epsilon-Bi2O3 (space group Pccn), +1.5% biaxial strain in the (100) plane by LDA => energy relative to the unstrained cell 2.151 meV/atom, mean in-plane stress, positive in tension 1.338 GPa
zinc-blende CdS (space group F-43m), +3% shear strain between [110] and [001] by SCAN+rVV10 => energy relative to the unstrained cell 2.091 meV/atom, shear stress 0.820 GPa